compound  system  method  remark  E_VBM − E_vac for the upper half of the slab [eV]  conduction band minimum of the slab's upper half relative to vacuum [eV]
reconstructed α-cristobalite SiO2(101) with NH2, after adsorbing 0.6 HCl per nm²  lateral cell area of 1.63 nm²  r2SCAN+rVV10  the surface is metastable, as it has a lower form  -6.06  -1.20